First-principles data

W(110) (clean surface), surface W atom (bonded to 10 W, and to O of the adsorbate; 0.1 Å above the adsorbate-free surface's top heavy atom; one of 2 alike) beside the adsorbed product of the step MoO2Cl* → MoO2* + Cl* (earlier: MoO2Cl2 dissociates at its bond to Cl), coverage 0.88 per nm² by r2SCAN+rVV10 (remark: the product may have lower forms) -> shortest bond length W-W 2.67 Å, longest bond length W-W 3.20 Å, bond length W-O (to the adsorbate) 2.13 Å